pseudomorphic lead on niobium (100), 3 monolayers by r2SCAN+rVV10 => work function 3.86 eV, shortest distance from the first layer to substrate Nb 3.05 Å, Bader charge per atom of the first layer -0.34 e, magnitude of the top layer's Hirshfeld spin moment per atom 0.00 μB
CHC adlayer on the Si-terminated RhSi(011) surface (MnP-type structure, axes b < a < c), 1.58 nm² cell by rev-vdW-DF2 (remark: the surface itself rearranges; at best metastable in rev-vdW-DF2) => work function (12.6 per nm²) 3.45 eV, mean Bader charge per adsorbate (12.6 per nm²) -0.81 e
Sn on free-standing graphene with a quadruple vacancy formed by removing one C and its three nearest neighbours, where it lands, in a periodic sheet of 68 atoms by r2SCAN+rVV10 => work function (on the atom's side) 4.63 eV
I adsorbed on clean Pt(111), coverage 11.2 nm⁻², 0.80 nm² cell by r2SCAN+rVV10 (remark: a rebuilt layer, which a real surface needn't reach; r2SCAN+rVV10's magnetism here may be an artefact; this method missed its lab check on level shifts) => work function 6.18 eV, change in work function from the unmodified surface 0.39 eV
an adlayer of Me-amd on Ni-terminated δ-Ni2Si(100) (axes b < a < c), 1.57 nm² cell, Me-amd: N,N'-dimethylacetamidinate by rev-vdW-DF2 (remark: the surface itself rearranges; a forced packing, past saturation) => work function (4.5 per nm²) 2.77 eV, mean Bader charge per adsorbate (4.5 per nm²) -0.64 e, work function (5.1 per nm²) 3.25 eV, mean Bader charge per adsorbate (5.1 per nm²) -0.65 e
CoSi2 in Fm-3m, free-standing 0.61 nm thick (111) film, 6 atomic layers, both faces Si-terminated and cut 0.77 Å above the next Co layer, with 8.2 N atoms/nm² adsorbed in an ordered layer on the top face by PBEsol on rescaled r2SCAN geometries (remark: this method missed its lab check on elements' work functions) => work function (mean of the top and bottom faces) 5.46 eV
RhAl(110) slab with Al/Rh termination and a NO adsorbate layer, 1.01 nm² cell by rev-vdW-DF2 (remark: at best metastable in rev-vdW-DF2; lies above a mixture of thinner and denser layers in rev-vdW-DF2) => work function (12.9 per nm²) 6.38 eV, mean Bader charge per adsorbate (12.9 per nm²) -0.58 e
pseudomorphic osmium on iron (110), 3 monolayers by r2SCAN+rVV10 => work function 5.48 eV, shortest distance from the first layer to substrate Fe 2.58 Å, Bader charge per atom of the first layer -0.21 e, magnitude of the top layer's Hirshfeld spin moment per atom 0.02 μB, top layer's d-band centre relative to the Fermi level -2.20 eV
CHC adlayer on Si-terminated Mo5Si3(110), 1.01 nm² cell by rev-vdW-DF2 (remark: the surface itself rearranges) => work function (9.9 per nm²) 3.55 eV, mean Bader charge per adsorbate (9.9 per nm²) -1.13 e, work function (11.9 per nm²) 3.29 eV, mean Bader charge per adsorbate (11.9 per nm²) -1.20 e
Sb single atom on defective free-standing graphene with one C vacancy, where it lands, in a periodic sheet of 71 atoms by r2SCAN+rVV10 => work function (on the atom's side) 4.26 eV
NiSi(111) slab with Ni/Si termination and a NO adsorbate layer, 1.16 nm² cell by rev-vdW-DF2 (remark: the surface itself rearranges) => work function (3.5 per nm²) 5.80 eV, mean Bader charge per adsorbate (3.5 per nm²) -2.21 e, work function (4.3 per nm²) 5.88 eV, mean Bader charge per adsorbate (4.3 per nm²) -2.22 e, work function (5.2 per nm²) 6.02 eV, mean Bader charge per adsorbate (5.2 per nm²) -2.16 e
H adsorbed on clean Pd(111), coverage 3.8 nm⁻², 0.79 nm² cell by r2SCAN+rVV10 (remark: its electronic state is in doubt; r2SCAN+rVV10's magnetism here may be an artefact; this method missed its lab check on level shifts) => work function 5.37 eV, change in work function from the unmodified surface 0.11 eV